Calculated properties

compound; functional; equivalent oxide thickness [nm]
gate stack of 2 nm HfO2 on 1.4 nm SiO2 with isolated Zr dopants in the HfO2; DFT (PBEsol); 1.85